Simulation summary

We ran r2SCAN on Sc4GaBiN [Cmcm] and found that its states at Fermi level with spin-orbit coupling is 0.56 per eV per atom.